Calculated properties

According to r2SCAN ΔSCF on r2SCAN+rVV10 geometries, a Hf atom (bonded to 4 O, and to 2 O of the surface) of intact adsorbed Hf(OMe)4 on OH-terminated anatase TiO2(001) (4.7 terminal OH nm⁻²) (adsorbed at a surface density of 0.78 × 10¹⁴ per cm²) (remark: its lab check passed, but had no case like this; the real surface's full reconstruction is left out; its calibration, in a metal, may not carry over; less sure for a transition metal in a compound) has an EB(Hf 4f7/2) (adsorbate-free surface E_vac = 0, calibrated to one experimental line) of 22.26 eV.

At the CCSD(T)//ωB97X-D3(BJ) level, the dissociation of gaseous TaF5(OH2) into TaF5 and H2O (remark: not checked against measurements) shows a D_0 of 0.91 eV.

According to r2SCAN-D4 on a saddle from the learned potential OrbMol-v2, the formation of MoH(CH3O)Br4 from MoBr4 and CH3OH by gas-phase oxidative addition (remark: not checked against measurements; DFT didn't confirm this saddle) has a transition-state electronic energy relative to the separated reactants, triplet path of 188.5 kJ mol⁻¹.

At the r2SCAN+rVV10 level, monoclinic (P21/c) Hf0.5Zr0.5O2 with Sc on 12.5% of the cation sites and Mo on 6.25% of the cation sites (stress-free, one quasi-random Hf13Zr13Sc4Mo2O64 cell) shows a Born effective charge Z* of Sc (average) of 4.01 e, a Born effective charge Z* of Hf (average) of 5.27 e, a Born effective charge Z* of Zr (average) of 5.29 e, a Born effective charge Z* of Mo (average) of 6.34 e and a Born effective charge Z* of O (average) of -2.59 e.